Computed values

1. the aqueous conversion of [Mg(C6H4O2)(H2O)4] (octahedral, singlet, ligand bound by 2 phenolic O) to [Mg(C6H5O2)(OH)(H2O)3] (octahedral, singlet, ligand bound by 1 phenolic O and 1 phenolic OH, protonated at coordinated phenolic O), balanced by liquid water; ligand, in any protonation state: catecholate: PBE0-D3(BJ)/SMD//B3LYP-D4 with no outer waters (remark: not checked against measurements) ΔG°(25 °C) 26.0 kJ mol⁻¹
2. the aqueous conversion of [MoO3(C2H3O2)(OH)]²⁻ (distorted trigonal bipyramidal, singlet, ligand bound by 1 carboxyl O) to [MoO3(C2H3O2)(OH)(H2O)]²⁻ (octahedral, singlet, ligand bound by 1 carboxyl O), balanced by liquid water; ligand, in any protonation state: acetate: r2SCAN-D4/SMD//B3LYP-D4 with no outer waters (remark: not checked against measurements) ΔG°(25 °C) 11.6 kJ mol⁻¹
3. the aqueous conversion of [Hf(SO4)(OH)2(H2O)3] (distorted octahedral, singlet, ligand bound by 1 sulfuryl O) to [Hf(SO4)(OH)2(H2O)2] (octahedral, singlet, ligand bound by 2 sulfuryl O), balanced by liquid water; ligand, in any protonation state: sulfate: r2SCAN-D4/SMD//B3LYP-D4 with no outer waters (remark: not checked against measurements) ΔG°(25 °C) 9.4 kJ mol⁻¹
4. aqueous conversion of [RuO(H2O)5]²⁺ (octahedral, triplet) to [Ru(OH)2(H2O)4]²⁺ (octahedral, singlet), balanced with H2O(l): r2SCAN-D4/SMD//B3LYP-D4 with no outer waters (remark: not checked against measurements) ΔG°(25 °C) 16.7 kJ mol⁻¹
5. aqueous conversion of [HfCl(H2O)7]³⁺ (dodecahedral, singlet) to [HfCl(H2O)8]³⁺ (capped square antiprismatic, singlet), balanced with H2O(l): LC-ωPBE-D3(BJ)/SMD//B3LYP-D4 with no outer waters (remark: not checked against measurements) ΔG°(25 °C) 33.2 kJ mol⁻¹
6. aqueous conversion of [CrF2(OH)3(H2O)]²⁻ (octahedral, quartet) to [CrF2(OH)3]²⁻ (square pyramidal, quartet), balanced with H2O(l): r2SCAN-D4/SMD//B3LYP-D4 with no outer waters (remark: not checked against measurements) ΔG°(25 °C) 17.5 kJ mol⁻¹
7. aqueous conversion of [WO3(OH)]⁻ (tetrahedral, singlet) to [WO2(OH)3(H2O)]⁻ (octahedral, singlet), balanced with H2O(l): PBE0-D3(BJ)/SMD//B3LYP-D4 with no outer waters (remark: not checked against measurements) ΔG°(25 °C) 40.4 kJ mol⁻¹
8. the aqueous conversion of [LaF2(H2O)6]⁺ (dodecahedral, singlet) to [LaF2(H2O)5]⁺ (capped trigonal prismatic, singlet), balanced by liquid water: ωB97M-V/SMD//B3LYP-D4 with no outer waters (remark: not checked against measurements) ΔG°(25 °C) 0.8 kJ mol⁻¹
9. aqueous conversion of [Sr(C6H5O7)(H2O)5]⁻ (dodecahedral, singlet, ligand bound by 1 alcohol OH and 2 carboxyl O, protonated at coordinated alcohol O) to [Sr(C6H5O7)(H2O)5]⁻ (dodecahedral, singlet, ligand bound by 3 carboxyl O, protonated at alcohol O), ligand, in any protonation state: citrate: ωB97M-V/SMD//B3LYP-D4 with no outer waters (remark: not checked against measurements) ΔG°(25 °C) 10.2 kJ mol⁻¹
10. aqueous conversion of [TiF(OH)4]⁻ (trigonal bipyramidal, singlet) to [TiOF(OH)2(H2O)]⁻ (trigonal bipyramidal, singlet), balanced with H2O(l): PBE0-D3(BJ)/SMD//B3LYP-D4 with no outer waters (remark: not checked against measurements) ΔG°(25 °C) 10.9 kJ mol⁻¹
11. aqueous conversion of [Ru(HO2)2(OH)2(H2O)2] (octahedral, triplet, ligand bound by 2 O, protonated at O ×2) to [Ru(HO2)(O2)(OH)(H2O)2] (trigonal bipyramidal, singlet, ligand bound by 2 O, protonated at O), balanced by liquid water; ligand, in any protonation state: peroxide: r2SCAN-D4/SMD//B3LYP-D4 with no outer waters (remark: not checked against measurements) ΔG°(25 °C) 10.5 kJ mol⁻¹
12. aqueous conversion of [Pb(C4H4O6)(H2O)] (distorted seesaw, singlet, ligand bound by 1 alcohol OH and 2 carboxyl O, protonated at alcohol O and coordinated alcohol O) to [Pb(C4H4O6)(H2O)2] (square pyramidal, singlet, ligand bound by 1 alcohol OH and 2 carboxyl O, protonated at alcohol O and coordinated alcohol O), balanced by liquid water; ligand, in any protonation state: L-tartrate: PBE0-D3(BJ)/SMD//B3LYP-D4 with no outer waters (remark: not checked against measurements) ΔG°(25 °C) 12.6 kJ mol⁻¹
13. aqueous conversion of [In(C4H4O6)(H2O)4]⁺ (octahedral, singlet, ligand bound by 1 alcohol O and 1 carboxyl O, protonated at alcohol O and carboxyl O) to [In(C4H4O6)(H2O)3]⁺ (octahedral, singlet, ligand bound by 1 alcohol OH and 2 carboxyl O, protonated at alcohol O and coordinated alcohol O), balanced by liquid water; ligand, in any protonation state: L-tartrate: ωB97M-V/SMD//B3LYP-D4 with 12 explicit outer waters and a learned potential's vibrations (remark: not checked against measurements; unsure by about 10 kJ/mol) ΔG°(25 °C) 15.0 kJ mol⁻¹
14. aqueous conversion of [Ge(HO2)(OH)5]²⁻ (octahedral, singlet, ligand bound by 1 O, protonated at O) to [GeO(HO2)(OH)3]²⁻ (trigonal bipyramidal, singlet, ligand bound by 1 O, protonated at O), balanced by liquid water; ligand, in any protonation state: peroxide: ωB97M-V/SMD//B3LYP-D4 with no outer waters (remark: not checked against measurements) ΔG°(25 °C) 18.4 kJ mol⁻¹
15. aqueous conversion of [Bi(C2H5NO2)(OH)(H2O)3]²⁺ (distorted pentagonal pyramidal, singlet, ligand bound by 2 carboxyl O, protonated at amine N) to [Bi(C2H4NO2)(H2O)5]²⁺ (pentagonal bipyramidal, singlet, ligand bound by 1 amine N and 1 carboxyl O), balanced by liquid water; ligand, in any protonation state: glycinate: LC-ωPBE-D3(BJ)/SMD//B3LYP-D4 with no outer waters (remark: not checked against measurements) ΔG°(25 °C) 10.8 kJ mol⁻¹
16. the aqueous conversion of [Cu(C4H5NO4)(H2O)]⁻ (T-shaped, singlet, ligand bound by 1 amine N and 1 carboxyl O) to [Cu(C4H6NO4)(OH)]⁻ (linear, singlet, ligand bound by 1 amine N, protonated at carboxyl O), balanced by liquid water; ligand, in any protonation state: L-aspartate: LC-ωPBE-D3(BJ)/SMD//B3LYP-D4 with no outer waters (remark: not checked against measurements) ΔG°(25 °C) 5.9 kJ mol⁻¹
17. aqueous conversion of [Ni(C2H3O2)(H2O)5]⁺ (octahedral, triplet, ligand bound by 1 carboxyl O) to [Ni(C2H3O2)(H2O)4]⁺ (octahedral, triplet, ligand bound by 2 carboxyl O), balanced by liquid water; ligand, in any protonation state: acetate: r2SCAN-D4/SMD//B3LYP-D4 with no outer waters (remark: not checked against measurements) ΔG°(25 °C) 6.5 kJ mol⁻¹
18. aqueous conversion of [Ga(C6H5O7)(H2O)3] (octahedral, singlet, ligand bound by 1 alcohol O and 2 carboxyl O, protonated at carboxyl O) to [Ga(C6H6O7)(OH)(H2O)] (trigonal bipyramidal, singlet, ligand bound by 1 alcohol OH and 2 carboxyl O, protonated at carboxyl O and coordinated alcohol O), balanced by liquid water; ligand, in any protonation state: citrate: LC-ωPBE-D3(BJ)/SMD//B3LYP-D4 with no outer waters (remark: not checked against measurements) ΔG°(25 °C) 16.8 kJ mol⁻¹
19. aqueous conversion of [Ce(NO3)(OH)(H2O)6]⁺ (distorted tricapped trigonal prismatic, doublet, ligand bound by 2 O) to [Ce(NO3)(OH)(H2O)4]⁺ (pentagonal bipyramidal, doublet, ligand bound by 2 O), balanced by liquid water; ligand, in any protonation state: nitrate: PBE0-D3(BJ)/SMD//B3LYP-D4 with no outer waters (remark: not checked against measurements) ΔG°(25 °C) 0.8 kJ mol⁻¹
20. aqueous conversion of [SbF2(OH)(H2O)2] (distorted square pyramidal, singlet) to [SbF2(OH)] (trigonal pyramidal, singlet), balanced with H2O(l): LC-ωPBE-D3(BJ)/SMD//B3LYP-D4 with no outer waters (remark: not checked against measurements) ΔG°(25 °C) -21.8 kJ mol⁻¹
21. aqueous conversion of [Ti(C6H7O7)(OH)(H2O)3]²⁺ (distorted octahedral, singlet, ligand bound by 1 alcohol O and 1 carboxyl O, protonated at carboxyl O ×3) to [Ti(C6H7O7)(OH)(H2O)4]²⁺ (octahedral, singlet, ligand bound by 1 alcohol O, protonated at carboxyl O ×3), balanced by liquid water; ligand, in any protonation state: citrate: ωB97M-V/SMD//B3LYP-D4 with no outer waters (remark: not checked against measurements) ΔG°(25 °C) 33.9 kJ mol⁻¹
22. aqueous conversion of [InCl3(OH)(H2O)2]⁻ (distorted octahedral, singlet) to [InCl3(OH)]⁻ (tetrahedral, singlet), balanced with H2O(l): PBE0-D3(BJ)/SMD//B3LYP-D4 with no outer waters (remark: not checked against measurements) ΔG°(25 °C) -26.6 kJ mol⁻¹
23. aqueous conversion of [Ba(C2H4O7P2)(H2O)6]²⁻ (distorted capped square antiprismatic, singlet, ligand bound by 3 phosphoryl O, protonated at alcohol O) to [Ba(C2H5O7P2)(OH)(H2O)6]²⁻ (tricapped trigonal prismatic, singlet, ligand bound by 2 phosphoryl O, protonated at alcohol O and phosphoryl O), balanced by liquid water; ligand, in any protonation state: 1-hydroxyethane-1,1-diphosphonate: LC-ωPBE-D3(BJ)/SMD//B3LYP-D4 with no outer waters (remark: not checked against measurements) ΔG°(25 °C) 29.1 kJ mol⁻¹
24. aqueous conversion of [Cu(C6H4N3)(H2O)4]⁺ (square pyramidal, doublet, ligand bound by 1 ring N) to [Cu(C6H4N3)(H2O)5]⁺ (octahedral, doublet, ligand bound by 1 ring N), balanced by liquid water; ligand, in any protonation state: benzotriazole: r2SCAN-D4/SMD//B3LYP-D4 with no outer waters (remark: not checked against measurements) ΔG°(25 °C) 1.0 kJ mol⁻¹
25. aqueous conversion of [Co(H2PO4)(H2O)5]²⁺ (octahedral, singlet, ligand bound by 1 phosphoryl O, protonated at phosphoryl O ×2) to [Co(H3PO4)(OH)(H2O)4]²⁺ (octahedral, quintet, ligand bound by 1 phosphoryl O, protonated at phosphoryl O ×3), balanced by liquid water; ligand, in any protonation state: phosphate: r2SCAN-D4/SMD//B3LYP-D4 with no outer waters (remark: not checked against measurements) ΔG°(25 °C) 31.6 kJ mol⁻¹
26. aqueous conversion of [Zn(HO2)2(H2O)3] (trigonal bipyramidal, singlet, ligand bound by 2 O, protonated at O ×2) to [Zn(HO2)2(H2O)2] (tetrahedral, singlet, ligand bound by 2 O, protonated at O ×2), balanced by liquid water; ligand, in any protonation state: peroxide: r2SCAN-D4/SMD//B3LYP-D4 with no outer waters (remark: not checked against measurements) ΔG°(25 °C) 5.2 kJ mol⁻¹
27. aqueous conversion of [Co(C2H2N3)(H2O)5]⁺ (octahedral, quartet, ligand bound by 1 ring N) to [Co(C2H3N3)(OH)(H2O)3]⁺ (trigonal bipyramidal, quartet, ligand bound by 1 ring N, protonated at ring N), balanced by liquid water; ligand, in any protonation state: 1,2,4-triazole: r2SCAN-D4/SMD//B3LYP-D4 with no outer waters (remark: not checked against measurements) ΔG°(25 °C) 16.6 kJ mol⁻¹
28. the aqueous conversion of [Ga(C3H6NO3)(H2O)4]²⁺ (octahedral, singlet, ligand bound by 1 amine N and 1 carboxyl O, protonated at alcohol O) to [Ga(C3H7NO3)(OH)(H2O)4]²⁺ (octahedral, singlet, ligand bound by 1 carboxyl O, protonated at alcohol O and amine N), balanced by liquid water; ligand, in any protonation state: L-serinate: PBE0-D3(BJ)/SMD//B3LYP-D4 with no outer waters (remark: not checked against measurements) ΔG°(25 °C) 15.4 kJ mol⁻¹
29. aqueous conversion of [Zr(C4H3O6)(OH)(H2O)4] (dodecahedral, singlet, ligand bound by 1 alcohol O and 2 carboxyl O, protonated at alcohol O) to [Zr(C4H4O6)(OH)2(H2O)2] (octahedral, singlet, ligand bound by 2 carboxyl O, protonated at alcohol O ×2), balanced by liquid water; ligand, in any protonation state: L-tartrate: ωB97M-V/SMD//B3LYP-D4 with 12 explicit outer waters and a learned potential's vibrations (remark: not checked against measurements; unsure by about 10 kJ/mol) ΔG°(25 °C) 40.0 kJ mol⁻¹
30. the aqueous conversion of [Ge(H3SiO4)(OH)3] (tetrahedral, singlet, ligand bound by 1 O, protonated at O ×3) to [Ge(H3SiO4)(OH)3(H2O)] (trigonal bipyramidal, singlet, ligand bound by 1 O, protonated at O ×3), balanced by liquid water; ligand, in any protonation state: silicate: r2SCAN-D4/SMD//B3LYP-D4 with no outer waters (remark: not checked against measurements) ΔG°(25 °C) 15.9 kJ mol⁻¹
31. the aqueous conversion of [Ca(OH)(H2O)6]⁺ (capped trigonal prismatic, singlet) to [Ca(OH)(H2O)4]⁺ (trigonal bipyramidal, singlet), balanced by liquid water: LC-ωPBE-D3(BJ)/SMD//B3LYP-D4 with no outer waters (remark: not checked against measurements) ΔG°(25 °C) 7.2 kJ mol⁻¹
32. aqueous conversion of [Ni(NH2O)(H2O)5]⁺ (octahedral, triplet, ligand bound by 1 amine N) to [Ni(NH2O)(H2O)4]⁺ (octahedral, triplet, ligand bound by 1 O on N and 1 amine N), balanced by liquid water; ligand, in any protonation state: hydroxylamine: r2SCAN-D4/SMD//B3LYP-D4 with no outer waters (remark: not checked against measurements) ΔG°(25 °C) 5.7 kJ mol⁻¹